At the G₀W₀@r2SCAN level, Fe1 Ga1 Mg1 O4 (space group Imma, orthorhombic) (start: r²SCAN) shows a band gap by G0W0 from r2SCAN of 3.34 eV, a least direct gap within one spin by G0W0 from r2SCAN of 3.34 eV, a splitting of the conduction edge between the spins by G0W0 from r2SCAN of 0.00 eV and a splitting of the valence edge between the spins by G0W0 from r2SCAN of 0.00 eV.

According to r2SCAN+rVV10, Na2LiP3O9·4H2O (space group P-1) has a density of 2.17 g/cm³, an energy above competing phases of 27 meV/atom and a cohesive energy of 4.44 eV/atom.

According to r2SCAN+DMFT at 600 K with a fixed double counting, Li2Ni2Si (space group R-3m) has a magnetic ions' share of the states at the poorer edge of the gap by DMFT, taken as 0 if there is no gap or a wide band sets it of 0.00 %.

According to HSE06, La1 S3 Sb1 (space group Pna2₁, orthorhombic) has a theoretical band gap of 0.7 eV.

According to r2SCAN+rVV10, Ag2 Cl3 Cs1 (space group Immm, orthorhombic) has a bulk modulus of 31 GPa.

According to r2SCAN, As2 Mo1 Ti1 (space group Pmc2₁, orthorhombic) has a net magnetic moment of 0.0 μB per atom.

According to r2SCAN, Al3 Mn4 Ti2 (space group I4/mmm, tetragonal) has a density of 4.97 g/cm³, an energy above competing phases of 78 meV/atom, a cohesive energy of 3.93 eV/atom and a states at Fermi level of 0.50 per eV per atom.

At the HSEsol level, Cu1 Fe1 La2 O6 (space group R3̄, rhombohedral) shows a theoretical least direct gap of 1.89 eV and a density of 7.20 g/cm³.